Computed values

the aqueous cleavage of the Si-O bond of Si(CH=CH2)(CH3)2-OSiH3 (a cluster model of a silylated oxide or low-k film) by water, 3 further explicit waters, in pure water, direct path with no adduct by LC-ωPBE-D3(BJ)/SMD//B3LYP-D4 (remark: this method missed its lab check) => Gibbs free energy of association of the separated reactants into the reactant complex at 25 °C 20.9 kJ mol⁻¹, Gibbs free energy of the transition state (Si–O formation, Si–O cleavage and 4 H transfers) relative to the separated reactants at 25 °C 136.9 kJ mol⁻¹, relative Gibbs energy of the post-reaction complex (25 °C, separated reactants as zero) 30.6 kJ mol⁻¹
aqueous-phase Si–N bond breaking by H₃PO₄ in silicon nitride modeled by the Si(OH)₃-NHSiH₃ cluster, associative pathway, 2 additional explicit waters, etchant concentration 1 mol/L by LC-ωPBE-D3(BJ)/SMD//B3LYP-D4 (remark: this method missed its lab check) => Gibbs free energy of association of the separated reactants into the reactant complex at 25 °C 17.3 kJ mol⁻¹, Gibbs energy of activation Δ‡G for TS1 measured from the isolated reactants (formation of the Si-O bond, 25 °C) 37.0 kJ mol⁻¹, free energy of the adduct intermediate relative to the isolated reactants at 25 °C -2.7 kJ mol⁻¹, G(TS2) − G(separated reactants) for the Si–N bond-breaking step at 25 °C 17.3 kJ mol⁻¹, relative Gibbs energy of the post-reaction complex (25 °C, separated reactants as zero) -40.5 kJ mol⁻¹
aqueous-phase Si–Ge bond scission by HF + H₃O⁺ in the SiGe model cluster Si(GeH₃)₃-GeH₃, 3 more waters included explicitly, 1 mol dm⁻³ etchant with its components already associated, proceeds directly with no adduct by ωB97M-V/SMD//B3LYP-D4 (remark: this method missed its lab check) => Gibbs free energy of association of the separated reactants into the reactant complex at 25 °C 30.1 kJ mol⁻¹, ΔG(TS) vs. isolated reactants at 25 °C (Si–F formation, Si–Ge scission, 3 H transfers) 143.3 kJ mol⁻¹, relative Gibbs energy of the post-reaction complex (25 °C, separated reactants as zero) -23.8 kJ mol⁻¹
aqueous SiH₂(OH)-H + OH⁻ reaction (Si-H bond broken), associative pathway, 3 additional explicit waters, etchant concentration 1 mol/L by LC-ωPBE-D3(BJ)/SMD//B3LYP-D4 (remark: this method missed its lab check) => Gibbs free energy of association of the separated reactants into the reactant complex at 25 °C -6.2 kJ mol⁻¹, Gibbs free energy difference ΔG at 25 °C of transition state 1 (Si-O formation accompanied by H transfer) with respect to the sum of the isolated reactants 49.0 kJ mol⁻¹, G(first intermediate, adduct) − G(separated reactants) at 25 °C 18.4 kJ mol⁻¹, G(TS2) − G(separated reactants) for the Si–H bond-breaking step at 25 °C 51.6 kJ mol⁻¹, Gibbs free energy change at 25 °C from the separated reactants to the second intermediate, with the bond broken and a new group bonded to the central atom 23.1 kJ mol⁻¹, G_rel of the 3rd TS (H transfer, T = 25 °C, zero at separated reactants) 24.4 kJ mol⁻¹
aqueous-phase scission of the Si-C linkage by HF in the Si(OH)₃-CH₃ cluster representing a low-κ SiCOH dielectric, cluster-continuum, 1 added explicit waters, etchant at 1 M, addition–elimination via an adduct by DLPNO-CCSD(T)/CBS//B3LYP-D4 plus ωB97M-V/SMD solvation (remark: this method missed its lab check) => Gibbs free energy of association of the separated reactants into the reactant complex at 25 °C 22.4 kJ mol⁻¹, Gibbs energy of activation Δ‡G for TS1 measured from the isolated reactants (formation of the Si-F bond, 25 °C) 172.8 kJ mol⁻¹, free energy of the adduct intermediate relative to the isolated reactants at 25 °C 147.0 kJ mol⁻¹, free energy of the second transition state (Si–C bond breaking and hydrogen transfer) relative to the isolated reactants at 25 °C 175.4 kJ mol⁻¹, relative Gibbs energy of the post-reaction complex (25 °C, separated reactants as zero) -95.4 kJ mol⁻¹
reaction of SiH₂(OH)-H with F⁻ in water that breaks the Si–H bond, associative pathway, 3 additional explicit waters, etchant concentration 1 mol/L by PBE0-D3(BJ)/SMD//B3LYP-D4 (remark: this method missed its lab check) => Gibbs free energy of association of the separated reactants into the reactant complex at 25 °C 16.1 kJ mol⁻¹, Gibbs energy of activation Δ‡G for TS1 measured from the isolated reactants (formation of the Si-F bond, 25 °C) 44.6 kJ mol⁻¹, G(first intermediate, adduct) − G(separated reactants) at 25 °C 31.4 kJ mol⁻¹, Gibbs free energy change at 25 °C from the separated reactants to the second intermediate, with the bond broken and a new group bonded to the central atom 76.3 kJ mol⁻¹, G_rel of the 3rd TS (H transfer, T = 25 °C, zero at separated reactants) 86.5 kJ mol⁻¹, relative Gibbs energy of the post-reaction complex (25 °C, separated reactants as zero) -41.3 kJ mol⁻¹
oxidation by aqueous H₂O₂ plus HF of the Si-Si back bond of SiF₂-Si on an edge of an H-capped Si10 cluster ((100) model), 3 additional explicit water molecules, 1 M preassociated etchant, stepwise oxidation by ωB97M-V/SMD//B3LYP-D4 (remark: this method missed its lab check) => Gibbs free energy of association of the separated reactants into the reactant complex at 25 °C 26.8 kJ mol⁻¹, free energy of the adduct intermediate relative to the isolated reactants at 25 °C 39.4 kJ mol⁻¹, relative Gibbs energy of TS2 at 25 °C (forming Si-O, breaking Si-Si and O-O, transferring H, separated reactants = 0) 58.6 kJ mol⁻¹, relative Gibbs energy of the post-reaction complex (25 °C, separated reactants as zero) -515.9 kJ mol⁻¹
the aqueous cleavage of the Sc-N bond of ScF2(H2O)-NHSc(OH)2(H2O) (a cluster model of ScN) by HCl, 3 further explicit waters, etchant at 1 mol/L, its parts already together, a path on which the metal first binds the new group by ωB97M-V/SMD//B3LYP-D4 (remark: this method missed its lab check; includes the metal's uptake of water; the metal may hold too few waters; forms with a further bridge, which can be much lower, were left out) => Gibbs free energy of association of the separated reactants into the reactant complex at 25 °C -133.1 kJ mol⁻¹, Gibbs energy of activation Δ‡G for TS1 measured from the isolated reactants (formation of the Sc-Cl bond, 25 °C) -113.9 kJ mol⁻¹, Gibbs free energy of the intermediate (bond intact, new non-water ligand on the metal) relative to the separated reactants at 25 °C -144.4 kJ mol⁻¹, ΔG_TS2 (Sc-N breaking + H transfer, T = 25 °C, relative to the free reactants) -84.9 kJ mol⁻¹, relative Gibbs energy of the post-reaction complex (25 °C, separated reactants as zero) -193.3 kJ mol⁻¹
neutral aqueous hydrolysis of Si(GeH₃)₃–OH (a cluster mimicking SiGe) at the Si–O bond, associative reaction in pure water with 3 more waters included explicitly by ωB97M-V/SMD//B3LYP-D4 (remark: this method missed its lab check) => Gibbs free energy of association of the separated reactants into the reactant complex at 25 °C 13.2 kJ mol⁻¹, free energy of the adduct intermediate relative to the isolated reactants at 25 °C 84.1 kJ mol⁻¹, relative Gibbs energy of the post-reaction complex (25 °C, separated reactants as zero) 11.2 kJ mol⁻¹
Si nitride Si-N bond cleavage by OH⁻ (SiF₃-NHSiH₃ cluster, aqueous phase), associative pathway, 4 additional explicit waters, etchant concentration 1 mol/L by DLPNO-CCSD(T)/CBS//B3LYP-D4 plus ωB97M-V/SMD solvation (remark: this method missed its lab check) => Gibbs free energy of association of the separated reactants into the reactant complex at 25 °C 7.7 kJ mol⁻¹, G(first intermediate, adduct) − G(separated reactants) at 25 °C -67.5 kJ mol⁻¹, G(TS2) − G(separated reactants) for H transfer at 25 °C -8.2 kJ mol⁻¹, ΔG(separated reactants → adduct Int2) at 25 °C -14.3 kJ mol⁻¹, Gibbs free energy change for forming the third intermediate (adduct) from the isolated reactants at 25 °C -33.3 kJ mol⁻¹, relative Gibbs energy of the post-reaction complex (25 °C, separated reactants as zero) -92.3 kJ mol⁻¹
the aqueous cleavage of the Si-N bond of Si(NH2)2(OH)-NHSiH3 (a cluster model of silicon nitride) by OH⁻, 4 further explicit waters, etchant at 1 mol/L, associative path by ωB97M-V/C-PCM//B3LYP-D4 (remark: this method missed its lab check) => Gibbs free energy of association of the separated reactants into the reactant complex at 25 °C 3.7 kJ mol⁻¹, Gibbs energy of activation Δ‡G for TS1 measured from the isolated reactants (formation of the Si-O bond, 25 °C) 59.6 kJ mol⁻¹, G(first intermediate, adduct) − G(separated reactants) at 25 °C 23.0 kJ mol⁻¹, G(TS2) − G(separated reactants) for H transfer at 25 °C 41.2 kJ mol⁻¹, ΔG(separated reactants → adduct Int2) at 25 °C 9.3 kJ mol⁻¹, Gibbs free energy change for forming the third intermediate (adduct) from the isolated reactants at 25 °C 53.4 kJ mol⁻¹
Sn-O bond breaking by HF₂⁻(aq) in SnO₂ modeled as a Sn(OH)₃-OSn(OH)₃ cluster, 6 added explicit waters, c(etchant) = 1 mol/L, via initial addition of the new group to the metal by PBE0-D3(BJ)/SMD//B3LYP-D4 (remark: this method missed its lab check; includes the metal's uptake of water; the metal may hold too few waters; forms with a further bridge, which can be much lower, were left out) => Gibbs free energy of association of the separated reactants into the reactant complex at 25 °C -106.5 kJ mol⁻¹, Gibbs free energy difference ΔG at 25 °C of transition state 1 (Sn-F formation accompanied by H transfer) with respect to the sum of the isolated reactants -60.6 kJ mol⁻¹, Gibbs energy change at 25 °C from the separated reactants to the first intermediate (bond uncleaved, metal bearing a new group other than water) -115.8 kJ mol⁻¹, Gibbs energy of the Sn–F bond-forming transition state (TS2) at 25 °C measured from the reactants at infinite separation -80.6 kJ mol⁻¹, Gibbs free energy change at 25 °C from the separated reactants to the second intermediate, with the bond intact and a new non-water ligand on the metal center -142.4 kJ mol⁻¹, G_rel of the 3rd TS (H transfer, T = 25 °C, zero at separated reactants) -90.4 kJ mol⁻¹
Si(OH)₃-OH(aq) hydrolysis via Si–O scission, associative reaction in pure water with 4 more waters included explicitly by PBE0-D3(BJ)/SMD//B3LYP-D4 (remark: this method missed its lab check) => Gibbs free energy of association of the separated reactants into the reactant complex at 25 °C 9.7 kJ mol⁻¹, G(first intermediate, adduct) − G(separated reactants) at 25 °C 82.4 kJ mol⁻¹, ΔG(separated reactants → adduct Int2) at 25 °C 59.1 kJ mol⁻¹, Gibbs energy ΔG of the Si–O bond-breaking transition state TS3 at 25 °C referenced to infinitely separated reactants 66.0 kJ mol⁻¹, relative Gibbs energy of the post-reaction complex (25 °C, separated reactants as zero) 6.8 kJ mol⁻¹
In-N bond oxidation in an aqueous medium with Br₂ as the oxidizing agent (InN represented by an In(OH)₂(H₂O)-NH₂ cluster), extra explicit H2O: 3, etchant: 1 mol/L, reaction type: multistep oxidation by PBE0-D3(BJ)/SMD//B3LYP-D4 (remark: this method missed its lab check; includes the metal's uptake of water; the metal may hold too few waters) => Gibbs free energy of association of the separated reactants into the reactant complex at 25 °C 23.6 kJ mol⁻¹, relative Gibbs free energy of INT1 vs. separated reactants (bond intact, no new non-water group on the metal, 25 °C) -6.6 kJ mol⁻¹, Gibbs energy of the third transition state relative to the separated reactants (In-Br forms and In-O breaks, 25 °C) 3.6 kJ/mol
zinc–oxygen bond breaking in Zn(OH)(H₂O)₂–OSn(OH)₃ on reaction with H₃PO₄ in water (cluster model of an oxide of indium, gallium, zinc or tin, for example IGZO or ITO), 3 added explicit waters, c(etchant) = 1 mol/L, via initial addition of the new group to the metal by LC-ωPBE-D3(BJ)/SMD//B3LYP-D4 (remark: this method missed its lab check; includes the metal's uptake of water; the metal may hold too few waters; forms with a further bridge, which can be much lower, were left out) => Gibbs free energy of association of the separated reactants into the reactant complex at 25 °C -134.1 kJ mol⁻¹, Gibbs free energy of the intermediate (bond intact, new non-water ligand on the metal) relative to the separated reactants at 25 °C -132.1 kJ mol⁻¹, G(TS2) − G(separated reactants) for the Zn–O bond-breaking step at 25 °C -120.6 kJ mol⁻¹, relative Gibbs energy of the post-reaction complex (25 °C, separated reactants as zero) -125.8 kJ mol⁻¹
the aqueous cleavage of the Si-C bond of SiF3-CH3 (a cluster model of a low-k organosilicate) by F⁻, 6 further explicit waters, etchant at 1 mol/L, associative path by ωB97M-V/C-PCM//B3LYP-D4 (remark: this method missed its lab check) => Gibbs free energy of association of the separated reactants into the reactant complex at 25 °C 29.2 kJ mol⁻¹, G(first intermediate, adduct) − G(separated reactants) at 25 °C -8.0 kJ mol⁻¹, ΔG(separated reactants → adduct Int2) at 25 °C 5.3 kJ mol⁻¹, G_rel(TS3) referenced to separated reactants, Si-C bond cleavage plus H transfer, 25 °C 114.7 kJ mol⁻¹, relative Gibbs energy of the post-reaction complex (25 °C, separated reactants as zero) -111.9 kJ mol⁻¹